First-principles data

compound	space group	functional	lowest Fermi level attainable by p-type doping, referenced to the VBM [eV]	E_CBM − E_pin for n-type doping [eV]
NbW2S5Cl	Pm	the study of doping limits (r2SCAN+rVV10, against HSE06's band edges)	-0.37	0.95